Calculated properties

At the HSE06 level, an O vacancy near the interface of HfO2/SiO2 on Si0.5Ge0.5(001) strained to Si (0.3 Å into the Si0.5Ge0.5 from interface 1, the upper (001) face of Si0.5Ge0.5 against SiO2, total charge +1, reaction: Si-H-Si → Si-Si + H on a nearby anion) (remark: one path at one site in one model; the products have a lower arrangement; not checked against measurements) shows a reverse barrier of 1.43 eV and a reaction energy (final less initial state) of 0.73 eV.
At the HSE06 level, the (Ge_Al + Cl_O) complex in alpha-Al2O3 (energetically preferred configuration in each charge state) (remark: not checked against measurements) shows a change in formation energy at a hydrostatic volume change of -1.5% (charge 0) of 534 meV, a change in formation energy at a hydrostatic volume change of +1.5% (charge 0) of -525 meV, a change in formation energy at -2% biaxial strain in the (001) plane (charge 0) of 1289 meV, a change in formation energy at +2% biaxial strain in the (001) plane (charge 0) of -1253 meV, a change in formation energy at -1% strain under uniaxial stress along [100] in the most favourable orientation (charge 0) of 189 meV and a change in formation energy at +1% strain under uniaxial stress along [100] in the most favourable orientation (charge 0) of -250 meV.
According to harmonic transition-state theory on RPBE//rev-vdW-DF2, the N2O* → N2* + O* step on the (0001) facet of Ru precovered with 0.6 p-cymene per nm² (1.59 nm² cell, cymene: p-cymene) has a log10 of the forward rate constant in s⁻¹ (200 °C) of 11.6, a log10 of the forward rate constant in s⁻¹ (300 °C) of 11.8, a log10 of the forward rate constant in s⁻¹ (400 °C) of 11.9 and a log10 of the backward rate constant in s⁻¹ (300 °C, per site at unit coverages) of -15.3.
At the HSE06 level, the (F_i + Fe_Ga) complex in wurtzite GaN [P6_3mc] (spin state with total moment 3 μB for defect charge +1 and 4 μB for defect charge 0, metastable form of the defect at charge 0) (remark: the same atoms are lower as another defect; may be a broken-symmetry spin state; the pair isn't bound at some charges; such barriers missed their lab check, and real ones can be far lower) shows a classical capture barrier from the configuration-coordinate curves (hole capture at charge 0) of 0.05 eV.
At the r2SCAN+rVV10 level, the reaction O-Sn(OMe)3* + H2O → O-Sn(OH)(OMe)2* + MeOH (co-reactant's ligand exchange; following O-H* + Sn(OMe)4 → O-Sn(OMe)3* + MeOH; the grafted Sn is bonded to one O and one OH of the surface) on hydroxylated rutile SnO2(110), with 4.7 terminal OH and 4.7 bridging OH per nm² (1.29 nm² cell) (remark: sensitive to the slab's thickness; the starting surface has a lower form) shows a length of the new Sn-O bond in the product of 2.03 Å.
According to RPBE on rescaled r2SCAN geometries, C_i in cubic Mo3Al [Pm-3n] (p(CH4) = p(H2) = 1 bar, assuming no compound formation) (remark: not checked against measurements) has a log10 of the solubility in C atoms per host atom (100 °C) of -40.6, a log10 of the solubility in C atoms per host atom (400 °C) of -19.9 and a log10 of the solubility in C atoms per host atom (800 °C) of -10.0.
According to r2SCAN ΔSCF, a Ga atom (with a share of the trapped electrons; neighbours O at 1.82, 1.87 and 1.94 Å; nearest metal In at 2.59 Å; 2.11 Å from the defect) at an O vacancy holding one H (charge -1; as H on metal; the missing O was bonded to 2 In, 1 Ga and 1 Zn; nearest metals Zn at 2.0 Å, Ga at 2.1 Å, In at 2.3 Å, In at 2.5 Å and In at 3.2 Å) in a-In–Ga–Zn–O with cation ratio In:Ga:Zn = 3:1:1 (remark: not checked against measurements; a learned potential made the glass; it may ionize in a larger cell; metals trap two of the electrons, and in HSE06 such forms are almost never as stable as charge +1; without the cell's charged background, about 0.2 eV higher per unit of positive charge) has a core-level Ga 2p binding-energy shift (relative to its element's mean in the defect-free film) of -0.92 eV.
According to r2SCAN+rVV10, ZrCl4 adsorbate on the clean (111) surface of gold (0.86 intact molecules per nm²) (remark: the real surface's reconstruction is left out) has a shortest bond from adsorbate Zr to surface Au of 2.83 Å, a shortest bond from adsorbate Cl to surface Au of 2.65 Å and a largest change in Zr-Cl bond length on adsorption of 0.162 Å.